According to r²SCAN+rVV10, the band of the antisymmetric Si-H stretch of SiH2 bonded to Cl and O (one mode per cell) at the reacting site after the step O-SiMe3* + SiH2Cl2 → O-SiH2Cl* + SiMe3Cl (earlier: SiMe3(NMe2) binds at O-H and loses NMe2 as HNMe2) on α-cristobalite SiO2(101) with 4.9 single silanols per nm² (1.6 nm² cell) (remark: the product may have lower forms) has a mean length of the bonds involved in the stretch of 1.472 angstrom and a bond-projected interatomic force constant in Cartesian coordinates of 17.6 eV/Å².